cubic diamond (C), substitutional Al atom, 1 in every 32 substituted
functional: r2SCAN
cell parameter a: 3.625 Å
mean dopant–neighbour distance over the 4 closest atoms: 1.807 Å
change in cell volume per atom: 5.816 %

ZrO2, (100) film, about 9 Å thick, with Hf for the outermost Zr
functional: HSE06
ionization energy: 6.1 eV

GaSc2N3 in P3m1, neutral Ga-on-Sc antisite (site 2 of 4), 36-atom cell, from the pure elements
functional: r2SCAN+rVV10
remark: doubtful: it includes the strain energy of another functional's geometry
E_form: 3.0 eV

Pd1 Pt1 S1 Te1 in R3m, 2D sheet, 2L
functional: r2SCAN+D3(BJ)
remark: doubtful
electron work function: 5.7 eV